Calculated properties

gas-phase ligand exchange via proton transfer Ta(CH₃)₃Cl₂ + CH₃C(O)OH → Ta(CH₃C(O)O)(CH₃)₂Cl₂ + CH₄
functional: r2SCAN-D4//ωB97X-D3(BJ)
remark: the same calculation in ωB97M-V missed its lab check on transition metals' reaction enthalpies
reaction enthalpy at 298 K: -159.8 kJ/mol

reaction of SiBr₂(NH₂)₂ with NH₃ to form SiBr(NH₂)₃ and HBr in the gas phase
functional: r2SCAN-D4//ωB97X-D3(BJ)
reaction enthalpy at 298 K: 27.1 kJ/mol

gas-phase formation of Hf(CH₃)₂F₂ and Al(CH₃)₂F from Hf(CH₃)F₃ and Al(CH₃)₃ via ligand exchange
functional: PW6B95-D3(BJ)//ωB97X-D3(BJ)
remark: not checked against measurements
reaction enthalpy at 298 K: 23.6 kJ/mol

gas-phase oxidative addition Mo(CH2CHCH2)Cp(CO) + HCl → MoH(CH2CHCH2)CpCl(CO)
functional: ωB97M-V//ωB97X-D3(BJ)
remark: this method missed its lab check on transition metals' reaction enthalpies; a species has a lower, rearranged form; the path may end in a higher isomer of the product
reaction enthalpy at 298 K: -132.0 kJ/mol
Gibbs energy of reaction at 100 °C and 1 bar: -75.6 kJ/mol
Gibbs energy of reaction at 200 °C and 1 bar: -60.2 kJ/mol
Gibbs energy of reaction at 300 °C and 1 bar: -44.8 kJ/mol
Gibbs energy of reaction at 400 °C and 1 bar: -29.5 kJ/mol

gas-phase oxidative addition Ru(C2H5)Cp(CO) + HF → RuH(C2H5)CpF(CO)
functional: PW6B95-D3(BJ)//ωB97X-D3(BJ)
remark: the same calculation in ωB97M-V missed its lab check on transition metals' reaction enthalpies; a species has a lower, rearranged form; the path may end in a higher isomer of the product
reaction enthalpy at 298 K: 37.1 kJ/mol

the gas-phase ligand exchange RuF5 + Al(C2H5)3 → Ru(C2H5)F4 + Al(C2H5)2F
functional: PW6B95-D3(BJ)//ωB97X-D3(BJ)
remark: not checked against measurements
reaction enthalpy at 298 K: -331.9 kJ/mol

gas-phase formation of WH₂(O)Cl₂ and SiH₃Cl from WH(O)Cl₃ and SiH₄ via ligand exchange
functional: r2SCAN-D4//ωB97X-D3(BJ)
remark: not checked against measurements
reaction enthalpy at 298 K: -3.5 kJ/mol

gas-phase formation of SiH₂F₂ and SiH₃F from SiHF₃ and SiH₄ via ligand exchange
functional: CCSD(T)//ωB97X-D3(BJ)
remark: not checked against measurements
reaction enthalpy at 298 K: 36.8 kJ/mol

gas-phase reaction Ru(C2H5)Cp(CO)2 + Si(OH)2(OSiH3)2 → Ru(OSi(OH)(OSiH3)2)Cp(CO)2 + C2H6, second reactant: a molecular model of a geminal silanol; surface modeled: silica
functional: PBE0-D3(BJ)//ωB97X-D3(BJ)
remark: not checked against measurements
reaction enthalpy at 298 K: -18.3 kJ/mol

the gas-phase insertion SiF4 + SiHCl → SiHClFSiF3
functional: CCSD(T)//ωB97X-D3(BJ)
reaction enthalpy at 298 K: -147.4 kJ/mol

formation of IrH(CH₃)Cl(CO)₃ from IrCl(CO)₃ and CH₄ by gas-phase oxidative addition
functional: PW6B95-D3(BJ)//ωB97X-D3(BJ)
remark: the same calculation in ωB97M-V missed its lab check on transition metals' reaction enthalpies
reaction enthalpy at 298 K: 62.0 kJ/mol

the gas-phase abstraction Al(CH3)2Cl + F → Al(CH2)(CH3)Cl + HF
functional: PBE0-D3(BJ)//ωB97X-D3(BJ)
reaction enthalpy at 298 K: -146.6 kJ/mol

O + SiCl(CH₃)₃ → OH + SiCl(CH₂)(CH₃)₂ (abstraction, gas phase)
functional: CCSD(T)//ωB97X-D3(BJ)
reaction enthalpy at 298 K: -0.4 kJ/mol

reaction of TiBr₄ with CH₃SH to form Ti(CH₃S)Br₃ and HBr in the gas phase
functional: r2SCAN-D4//ωB97X-D3(BJ)
remark: the same calculation in ωB97M-V missed its lab check on transition metals' reaction enthalpies
reaction enthalpy at 298 K: 44.3 kJ/mol

gas-phase formation of Rh(CH₃)₂Cl and Al(CH₃)₂Cl from Rh(CH₃)Cl₂ and Al(CH₃)₃ via ligand exchange
functional: ωB97M-V//ωB97X-D3(BJ)
remark: not checked against measurements
reaction enthalpy at 298 K: -111.6 kJ/mol
Gibbs energy of reaction at 100 °C and 1 bar: -110.1 kJ/mol
Gibbs energy of reaction at 200 °C and 1 bar: -110.2 kJ/mol
Gibbs energy of reaction at 300 °C and 1 bar: -110.5 kJ/mol
Gibbs energy of reaction at 400 °C and 1 bar: -110.8 kJ/mol

reaction of Ti(OH)₃F with H₂O to form Ti(OH)₄ and HF in the gas phase
functional: PBE0-D3(BJ)//ωB97X-D3(BJ)
remark: the same calculation in ωB97M-V missed its lab check on transition metals' reaction enthalpies
reaction enthalpy at 298 K: 51.9 kJ/mol

the gas-phase oxidative addition Ir(EtCp)(CO) + NH3 → IrH(EtCp)(NH2)(CO)
functional: PBE0-D3(BJ)//ωB97X-D3(BJ)
remark: the same calculation in ωB97M-V missed its lab check on transition metals' reaction enthalpies; strong spin-orbit coupling is left out
reaction enthalpy at 298 K: -139.9 kJ/mol

Cl + Ta(CH₃O)₅ → HCl + Ta(CH₃O)₄(HCHO) (abstraction, gas phase)
functional: ωB97M-V//ωB97X-D3(BJ)
remark: this method missed its lab check on transition metals' reaction enthalpies
reaction enthalpy at 298 K: -40.5 kJ/mol
Gibbs energy of reaction at 100 °C and 1 bar: -51.4 kJ/mol
Gibbs energy of reaction at 200 °C and 1 bar: -54.6 kJ/mol
Gibbs energy of reaction at 300 °C and 1 bar: -57.9 kJ/mol
Gibbs energy of reaction at 400 °C and 1 bar: -61.2 kJ/mol

gas-phase insertion WH2Cp2 + GeH2 → WH(GeH3)Cp2
functional: ωB97M-V//ωB97X-D3(BJ)
remark: this method missed its lab check on transition metals' reaction enthalpies
reaction enthalpy at 298 K: -197.4 kJ/mol
Gibbs energy of reaction at 100 °C and 1 bar: -137.7 kJ/mol
Gibbs energy of reaction at 200 °C and 1 bar: -121.2 kJ/mol
Gibbs energy of reaction at 300 °C and 1 bar: -104.9 kJ/mol
Gibbs energy of reaction at 400 °C and 1 bar: -88.6 kJ/mol

gas-phase abstraction Mo(PhMe)2 + H → Mo(cyclo[C(CH2)CHCHCHCHCH])(PhMe) + H2
functional: ωB97M-V//ωB97X-D3(BJ)
remark: this method missed its lab check on transition metals' reaction enthalpies
reaction enthalpy at 298 K: -67.9 kJ/mol
Gibbs energy of reaction at 100 °C and 1 bar: -80.8 kJ/mol
Gibbs energy of reaction at 200 °C and 1 bar: -84.1 kJ/mol
Gibbs energy of reaction at 300 °C and 1 bar: -87.5 kJ/mol
Gibbs energy of reaction at 400 °C and 1 bar: -90.9 kJ/mol

IrCl₃ + SiCl₂ → Ir(SiCl₃)Cl₂ (insertion, gas phase)
functional: PBE0-D3(BJ)//ωB97X-D3(BJ)
remark: the same calculation in ωB97M-V missed its lab check on transition metals' reaction enthalpies; strong spin-orbit coupling is left out
reaction enthalpy at 298 K: -324.1 kJ/mol

gas-phase protolysis Mo((CH3)3CN)2(N(CH3)2)2 + H2O2 → Mo((CH3)3CN)2(N(CH3)2)(OOH) + HN(CH3)2
functional: PW6B95-D3(BJ)//ωB97X-D3(BJ)
remark: the same calculation in ωB97M-V missed its lab check on transition metals' reaction enthalpies
reaction enthalpy at 298 K: -36.3 kJ/mol

gas-phase formation of BCl(CH₃)₂ and Si(CH₃)₄ from B(CH₃)₃ and SiCl(CH₃)₃ via ligand exchange
functional: PBE0-D3(BJ)//ωB97X-D3(BJ)
remark: not checked against measurements
reaction enthalpy at 298 K: 15.6 kJ/mol

gas-phase formation of BHBr₂ and SiBr(CH₃)₃ from BBr₃ and SiH(CH₃)₃ via ligand exchange
functional: PW6B95-D3(BJ)//ωB97X-D3(BJ)
remark: not checked against measurements
reaction enthalpy at 298 K: -47.7 kJ/mol

vapor-phase exchange reaction of Nb(CH₃)₃Cl₂ with SiH₃N(CH₃)₂ yielding Nb(N(CH₃)₂)(CH₃)₃Cl and SiH₃Cl
functional: ωB97M-V//ωB97X-D3(BJ)
remark: not checked against measurements
reaction enthalpy at 298 K: 18.0 kJ/mol
Gibbs energy of reaction at 100 °C and 1 bar: 22.8 kJ/mol
Gibbs energy of reaction at 200 °C and 1 bar: 23.8 kJ/mol
Gibbs energy of reaction at 300 °C and 1 bar: 24.7 kJ/mol
Gibbs energy of reaction at 400 °C and 1 bar: 25.5 kJ/mol

the gas-phase protolysis Ir(hfac)(CO)2 + HCOOH → Ir(HCOO)(CO)2 + Hhfac, Hhfac: hexafluoroacetylacetone (enol), hfac: hexafluoroacetylacetonate
functional: PW6B95-D3(BJ)//ωB97X-D3(BJ)
remark: the same calculation in ωB97M-V missed its lab check on transition metals' reaction enthalpies
reaction enthalpy at 298 K: 53.6 kJ/mol

gas-phase protolysis Ru(acac)3 + HCl → Ru(acac)2Cl + Hacac, Hacac: acetylacetone (enol), acac: acetylacetonate
functional: r2SCAN-D4//ωB97X-D3(BJ)
remark: the same calculation in ωB97M-V missed its lab check on transition metals' reaction enthalpies
reaction enthalpy at 298 K: 87.5 kJ/mol

the gas-phase ligand exchange MoOCl3 + Zn(C2H5)2 → MoO(C2H5)Cl2 + Zn(C2H5)Cl
functional: ωB97M-V//ωB97X-D3(BJ)
remark: not checked against measurements
reaction enthalpy at 298 K: -88.0 kJ/mol
Gibbs energy of reaction at 100 °C and 1 bar: -84.8 kJ/mol
Gibbs energy of reaction at 200 °C and 1 bar: -84.3 kJ/mol
Gibbs energy of reaction at 300 °C and 1 bar: -84.0 kJ/mol
Gibbs energy of reaction at 400 °C and 1 bar: -83.7 kJ/mol

gas-phase reaction MoO2Br2 + SiF(OSiH3)3 → MoO(OSi(OSiH3)3)Br2F, second reactant: a molecular model of a fluoride; surface modeled: silica
functional: PW6B95-D3(BJ)//ωB97X-D3(BJ)
remark: not checked against measurements
reaction enthalpy at 298 K: -14.6 kJ/mol

gas-phase formation of MoF₄I and AlFI₂ from MoF₅ and AlI₃ via ligand exchange
functional: r2SCAN-D4//ωB97X-D3(BJ)
remark: not checked against measurements
reaction enthalpy at 298 K: -42.8 kJ/mol

reaction of In(CH₃)₂(OH) with H₂O to form In(CH₃)(OH)₂ and CH₄ in the gas phase
functional: CCSD(T)//ωB97X-D3(BJ)
reaction enthalpy at 298 K: -53.6 kJ/mol

the gas-phase reaction Hf(N(CH3)2)3Cp + Si(NH2)4 → Hf(N(CH3)2)3(NH2) + Si(NH2)3(cyclo[CHCHCHCHCH]), second reactant: a molecular model of an amino group; surface modeled: silicon nitride
functional: PBE0-D3(BJ)//ωB97X-D3(BJ)
remark: not checked against measurements
reaction enthalpy at 298 K: 127.1 kJ/mol